Calculated properties

With mTASK, we obtain for Hf replacing Y (HfY) in Y6MoO12 in No. 148 (1 out of 12) (remark: doubtful) a calculated widest DOS gap near the Fermi level EF of 2.265 eV.

With r2SCAN+D3(BJ), we obtain for a neutral N vacancy (VN) (site 1 of 2) in GeNO2 in No. 6 (32-atom supercell) (remark: doubtful) a maximum atom-resolved spin moment of 2.796 Bohr magnetons.

With HSE06, we obtain for Cs4RuO4 in I4/m (remark: not the ground state) a lattice parameter a of 8.696 Å, a length of lattice vector c of 5.992 Å, a density of 5.106 g/cm³, a ⟨dNN⟩ of 2.282 Å and a smallest interatomic separation of 1.885 Å.

With SevenNet-0 (machine-learned potential), we obtain for a neutral C vacancy (Vac_C) (site 3 of 5) in V2WTa2C5 in No. 160 (pure-element reservoirs, 40-atom supercell) (remark: doubtful: the cells may differ in a second way, such as a distortion that only some of them made, so their differences needn't come from the stated change) a formation energy E_f of 0.3 eV.

Calculations on Ge replacing Sb (GeSb) in TiPd2Sb in No. 123 (1 out of 8) with SevenNet-0 (machine-learned potential) yield a substitutional energy of -0.4 eV.

Calculations on the (110) surface of YSc2Ni3 in P4/mmm (9.0 Å film) with optPBE-vdW yield a calculated band gap of 0.0 eV.

With r2SCAN, we obtain for CdZn4O5 in No. 82 an electron effective mass m* of 0.14 m0.

Calculations on Pb3Bi2S6 in C2/m with AM05 yield a calculated widest DOS gap near the Fermi level EF of 0.595 eV and a calculated electronic gap between occupied and empty levels of 0.595 eV.

With PBEsol, we obtain for a neutral Li vacancy (VLi) in LiCuAl2Se4 in No. 121 (32-atom supercell) (remark: doubtful) a total spin magnetic moment of the cell of 0.308 Bohr magnetons and a maximum atom-resolved spin moment of 0.051 Bohr magnetons.

Calculations on the (110) surface of Sc2IrAg in Fm-3m (9.3 Å film) with PET-OMat-S (machine-learned potential) yield a surface energy γ of 1.1 J/m².

Calculations on As replacing Te (AsTe) in Zn3Se2Te in No. 9 (25% As doping) with r2SCAN yield a calculated widest DOS gap near the Fermi level EF of 1.653 eV and a calculated electronic gap between occupied and empty levels of 0.000 eV.

Experiment gives SiO2 (amorphous) an electron mass of 0.5 m_e (film, tunnelling effective mass, thermally grown thin oxide, Fowler-Nordheim tunnelling). Calculations on stishovite (silicon(IV) oxide) in No. 136 with r2SCAN yield an electron effective mass m* of 0.44 m0.

With r2SCAN, we obtain for a neutral Zn-on-Cd antisite (ZnCd) (6-fold site) in Cd3ZnSn2O8 in No. 44 (pure-element reservoirs, 28-atom supercell) a formation energy E_f of -0.7 eV.

With r2SCAN+SOC, we obtain for TaMo in No. 99 a density of states N(E) averaged over approximately EF ± 0.4 eV of 0.676 states/eV per atom.

Calculations on neutral N in an interstitial position (N_i) in Hf3CrAl2C2 in No. 156 (pure-element reservoirs, 32-atom supercell) with r2SCAN yield a formation energy E_f of -1.7 eV.

With r2SCAN, we obtain for CaN6 in No. 70 an arithmetic mean of the Voigt and Reuss shear moduli of 26.11 GPa, a modulus of elasticity (Hill average) of 67.12 GPa, a Poisson's ratio (Hill) of 0.285, a longitudinal acoustic velocity (polycrystalline average) of 6.239 km/s, an aggregate shear-wave velocity VS of 3.418 km/s and a Debye temperature derived from elastic moduli of 480.4 K.